formula	space group	theory	calculated band-gap energy [eV]
SrCaHfBiO6	Cm, monoclinic	DFT-r2SCAN	0.00